LAK on r²SCAN geometries predicts that an O atom (bonded to 2 In and 1 Ga; to 2 In, 1 Ga and 1 Zn without the defect; 3.32 Å from the defect) at interstitial H (charge -1; as a hydroxyl; nearest metals Ga at 2.3 Å, In at 2.4 Å, Ga at 2.4 Å, Ga at 2.6 Å and In at 3.0 Å) in amorphous InGaZnO4 (remark: such values missed their lab check; a learned potential made the glass; metals trap two of the electrons, and in HSE06 such forms are almost never as stable as charge +1; includes a lasting rearrangement of the glass) has a C_Q (e²qQ/h) of ¹⁷O of 4.47 MHz.